Simulation summary

- rhombohedral Ag$_{3}$TeI (R3, No. 146): r2SCAN+rVV10 m$_{e}$* 0.30 m₀
- cubic Ca$_{3}$In$_{2}$Si$_{3}$O$_{12}$ (Ia$\bar{3}$d, No. 230): r2SCAN meta-GGA m$_{e}$* 0.44 m₀
- Li3UV2S6 (C2/m): r2SCAN meta-GGA m$_{e}$* 3.60 m₀
- tetragonal Ca$_{2}$ThSi$_{8}$O$_{20}$ (I422, No. 97): r2SCAN meta-GGA m$_{e}$* 0.55 m₀
- monoclinic Rb$_{3}$SmBi$_{2}$Te$_{6}$ (C2/m, No. 12): r2SCAN+rVV10 m$_{e}$* 0.50 m₀
- tetragonal Cs$_{2}$MnBr$_{2}$Cl$_{4}$ (I4/mmm, No. 139): r2SCAN+U+rVV10 m$_{e}$* 3.20 m₀
- triclinic C$_{11}$H$_{6}$ClN$_{4}$O$_{3}$Re (P$\bar{1}$, No. 2): r2SCAN+rVV10 m$_{e}$* 4.60 m₀
- rhombohedral BaGe$_{7}$P$_{12}$ (R$\bar{3}$, No. 148): r2SCAN meta-GGA m$_{e}$* 0.83 m₀
- monoclinic Sn$_{2}$Te$_{5}$ (C2/m, No. 12): r2SCAN+rVV10 m$_{e}$* 0.16 m₀
- perovskite terbium chromite: r2SCAN+U m$_{e}$* 1.30 m₀
- triclinic PbMnGe$_{2}$Cl$_{8}$ (P$\bar{1}$, No. 2): r2SCAN+U+rVV10 m$_{e}$* 1.70 m₀
- monoclinic LiAlB$_{2}$O$_{5}$ (C2/c, No. 15): r2SCAN meta-GGA m$_{e}$* 0.59 m₀
- monoclinic FeP$_{2}$O$_{7}$ (C2/m, No. 12): r2SCAN+U m$_{e}$* 45.00 m₀
- triclinic C$_{17}$H$_{17}$ClN$_{2}$O (P$\bar{1}$, No. 2): r2SCAN+rVV10 m$_{e}$* 9.50 m₀
- rhombohedral ThH2Cl2 (No. 166): r2SCAN+rVV10 m$_{e}$* 2.10 m₀
- rhombohedral BaNi(CO$_{3}$)$_{2}$ (R$\bar{3}$, No. 148): r2SCAN+U m$_{e}$* 5.40 m₀